Y6C2NO3 (C2/m) was studied in DFT (PBEsol), where its lowest zone-center optical phonon frequency (negative if imaginary) equals 141.3 1/cm.

Within r2SCAN+rVV10, boron nitride (BN) (Fmm2) (biaxial ε∥ = -2%, (010) plane) is found to have a maximum distance from B to its first-shell neighbors of 1.416 Å and a (010) out-of-plane strain of -0.209 %.

AlKSi (P-6m2) was studied in DFT (PBEsol) (remark: without LO-TO splitting), where its top zone-centre optical mode equals 446 1/cm.

TaSbV2O10 (Amm2) was studied in r2SCAN meta-GGA, where its average volume per atom equals 15.2 Å3/atom.

Within DFT (PBEsol), CaLi2Na2P2 (R-3m) (-1.6% strain applied along the [1-100] axis) is found to have a strain energy of 1.279 meV per atom and a longitudinal stress in uniaxial tension (+) or compression (−) of -1.359 GPa.

Within RS-DDH, ScYNaKTe4 (P2/m) is found to have a theoretical electronic band gap of 1.81 eV.

Within PET-OMat-S (machine-learned potential), NiScSrAs2 (I-4m2) is found to have a ΔEf of -0.91 eV atom⁻¹.

Within r2SCAN meta-GGA, Li3NbO4 (I4/mmm) (remark: without LO-TO splitting) is found to have a top zone-centre optical mode of 697 1/cm.

Mg2CaSb2 (P-3m1) (+1.5% strain applied along the [11-20] axis) was studied in PET-OMat-S (machine-learned potential), where its strain energy equals 1.237 meV per atom and its longitudinal stress in uniaxial tension (+) or compression (−) equals 0.920 GPa.

Zn2Co2Ge (P-3m1) was studied in TM, where its ΔEf equals -0.08 eV atom⁻¹.

Within WC, Pt4TaHf (Cmmm) is found to have a theoretical electronic band gap of 0.00 eV.

Within evGW@r2SCAN, chlorogermane (GeH3Cl) (Cmc2_1) (P = 6 GPa) is found to have a theoretical smallest direct gap of 7.899 eV.

Within HSE06 hybrid DFT, rubidium silicide (RbSi) (P-62m) is found to have a theoretical smallest direct gap of 1.843 eV.

Mg2Bi2AsP (C2) was studied in DFT (PBEsol), where its theoretical electronic band gap equals 0.23 eV.

Within LDA (VWN), cesium hexachloroniobate(V) (CsNbCl6) (R-3) (P = 4 GPa) is found to have a theoretical smallest direct gap of 2.226 eV.

Within r2SCAN meta-GGA, KGeAs (P3m1) is found to have a ΔEf of -0.39 eV atom⁻¹.